First-principles data

| Compound | System | Functional | C_Q(¹¹B) [MHz] | EFG asymmetry parameter η | Spin density integrated over the atom's Voronoi cell [electrons] | Atomic s spin population ρ_s (PAW sphere) [electrons] | l = 1 component of the spin population in the atom's PAW sphere [electrons] |
|---|---|---|---|---|---|---|---|
| hexagonal BN | carbon–magnesium complex (C_B–Mg_B), at the measured lattice, charge +1, spin 1/2, about C1 symmetry, nucleus: B with 3 N at 1.43 to 1.46 Å, 1.43 Å from the atom with the most spin | hybrid DFT (HSE06) | 3.62 | 0.13 | 0.009 | -0.001 | 0.002 |